DFT results

Within r²SCAN + defect scattering theory, an Ir interstitial in Al3Ir (P63/mmc) (remark: not checked against measurements; the lattice has imaginary phonons in one or more functionals; may not be converged with the cell's size; a host atom left its site as it relaxed; may depend on the cell's size) is found to have a Δρ0,avg/c in the dilute limit of 89.2 μΩ cm per at.%, a dilute-limit defect resistivity per at.% for current along a of 86.1 μΩ cm per at.% and a Δρ0,c per at.% in the dilute limit of 95.5 μΩ cm per at.%.
B on C's site in 4H-SiC (P63mc) (4H polytype, charge +1, spin 1, on the quasi-cubic site of C, about Cs symmetry) was studied in DD-PBE0 on HSE06 geometries (remark: the ground state is unsure), where its sum of B atomic spin populations equals 0.52 electrons, its sum of C atomic spin populations equals 1.13 electrons and its sum of Si atomic spin populations equals 0.34 electrons.
Within LAK, LaAuAl (Pnma) (r2SCAN-optimized geometry with lattice parameters b < c < a) is found to have a ρ₀λ product along a (constant mean free path approximation) of 16.8 ×10⁻¹⁶ Ω m², a product of bulk resistivity and electron mean free path for current along b, with constant mean free path of 17.0 ×10⁻¹⁶ Ω m², a ρ₀λ product along c (constant mean free path approximation) of 21.0 ×10⁻¹⁶ Ω m² and a resistivity times electron mean free path (same λ for all states, from the directional mean of the conductivity) of 18.1 ×10⁻¹⁶ Ω m².
the aqueous cleavage of the B-N bond of B(NH2)(OH)-NHB(NH2)2 (a cluster model of boron nitride) by F⁻ (3 further explicit waters, etchant at 1 mol/L, associative path) was studied in PBE0-D3(BJ)/SMD//B3LYP-D4 (remark: this method missed its lab check), where its free energy of the pre-reaction complex with respect to the isolated reactants at 25 °C equals 30.4 kJ/mol, its ΔG‡(TS1) vs. separated reactants (B–F formation, 25 °C) equals 83.2 kJ/mol, its relative Gibbs energy of intermediate 1 (adduct, 25 °C, separated reactants = 0) equals 68.6 kJ/mol, its relative Gibbs energy of TS2 (hydrogen transfer, 25 °C, separated reactants as zero) equals 83.7 kJ/mol, its G(INT2, adduct) − G(separated reactants) at 25 °C equals 82.8 kJ/mol and its G(TS3, B-N breaking) − ΣG(isolated reactants) at 25 °C equals 93.8 kJ/mol.
The reaction Ru(tmm)(CO)3 → Ru(tmm)(CO)2* + CO (Ru(tmm)(CO)3 = tricarbonyl(trimethylenemethane)ruthenium) at a full inhibitor layer of butylphosphonic acid (bound by BuPO3H2 + OH* → PC4H10O3* + H2O; 4.5 per nm²), less one molecule per cell, on hydroxylated m-ZrO2(-111) with 4.5 × 10¹⁴ bridging OH/cm² (in-plane cell area 1.33 nm²) was studied in rev-vdW-DF2//r²SCAN+rVV10 (remark: not checked against measurements; a surface atom is drawn up, over an unknown barrier; from a constrained structure, not a true saddle; the reference layer relaxed to a lower form), where its ΔE‡ relative to the separated reactants equals 5.98 eV, its surface reaction barrier starting from the adsorbed state equals 6.45 eV and its change in transition-state energy on inhibition, inhibited minus uninhibited, most favourable site on each surface equals 5.06 eV.
Within HSE06, an O vacancy near the interface of monoclinic ZrO2(001) on amorphous SiO2 (0.6 Å into the amorphous SiO2 from interface 1, at a site bonded to 1 Si + 1 Zr) (remark: one site in one model; this method missed its lab check) is found to have a height of the +2/0 charge-state transition level above the valence band maximum of monoclinic ZrO2 of 4.23 eV, an EC(m-ZrO2) − E(+2/0) of 0.98 eV, a thermodynamic charge-state transition energy (+2/0) measured from the valence band top of amorphous SiO2 of 4.76 eV, an Ec − E(+2/0), amorphous SiO2 of 2.71 eV, a height of the 0/-1 charge-state transition level above the valence band maximum of monoclinic ZrO2 of 4.99 eV and an EC(m-ZrO2) − E(0/-1) of 0.21 eV.
Within ωB97M-V//ωB97X-D3(BJ), the gas-phase electron-impact dissociative ionization e + SiH2(OH2) → SiH(OH2)⁺ + H + 2e (remark: not checked against measurements) is found to have a thermochemical threshold at 0 K of 9.55 eV.
Within harmonic transition-state theory on optB88-vdW//rev-vdW-DF2, the surface reaction NH2_ads → NH_ads + H_ads on single-crystal Ir(211) (remark: the same calculation in rev-vdW-DF2 missed its lab check on barriers) is found to have a decadic logarithm of the forward rate coefficient in s⁻¹ at 200 °C of -0.1, a decadic logarithm of the forward rate coefficient in s⁻¹ at 300 °C of 2.2, a decadic logarithm of the forward rate coefficient in s⁻¹ at 400 °C of 3.9 and a log10 of the reverse reaction rate per site in s⁻¹ at unit coverages and 300 °C of 1.8.